VRu2IrO8 (Pm)
functional: PET-OMat-S (machine-learned potential)
volume per atom: 11 Å³/atom